Computed values

According to SCAN, CdSc2S4 (Fd-3m) has a CBM effective mass of 0.29 m_0.

According to PBE+U, EuTl16Al12 (I-43m) has a total magnetic moment per atom of 0.26 μB per atom.

According to DFT-PBE, VNbC2 (P-6m2) (at 10 GPa) has a V/N of 10.1 A^3/atom.

At the SevenNet-0 (machine-learned potential) level, SrMgTi2O6 (I4mm) shows an enthalpy of formation of -2.98 eV/atom.